monoclinic Ta$_2$MnCa$_2$O$_8$ (space group C2/c, No. 15)
functional: r²SCAN+U
EFG V$_{zz}$ (Ca): 4.23 ×10²¹ V/m²
EFG asymmetry parameter η at the Ca site: 0.75
Ca quadrupolar coupling constant C$_Q$ (absolute value): 4.17 MHz
max. NQR freq. (Ca): 0.839 MHz
EFG V$_{zz}$ (Mn): -4.35 ×10²¹ V/m²
EFG asymmetry parameter η at the Mn site: 0.28

monoclinic TiZnCsCl$_6$ (space group C2, No. 5)
functional: r²SCAN+U+rVV10
EFG V$_{zz}$ (Cs): -7.89 ×10²¹ V/m²
EFG asymmetry parameter η at the Cs site: 0.02
Cs quadrupolar coupling constant C$_Q$ (absolute value): 0.654 MHz
max. NQR freq. (Cs): 0.140 MHz
EFG V$_{zz}$ (Zn): -0.44 ×10²¹ V/m²
EFG asymmetry parameter η at the Zn site: 0.94

Au5Sn2Sb2 (space group C2/m)
functional: r²SCAN+rVV10
EFG V$_{zz}$ (Sn): -12.9 ×10²¹ V/m²
EFG asymmetry parameter η at the Sn site: 0.80
EFG V$_{zz}$ (Sb): 11.8 ×10²¹ V/m²
EFG asymmetry parameter η at the Sb site: 0.42
Sb quadrupolar coupling constant C$_Q$ (absolute value): 155 MHz
max. NQR freq. (Sb): 45.1 MHz

orthorhombic Ga$_3$Ag$_2$La$_3$ (space group Cmcm, No. 63)
functional: r²SCAN
EFG V$_{zz}$ (Ag): 9.68 ×10²¹ V/m²
EFG asymmetry parameter η at the Ag site: 0.28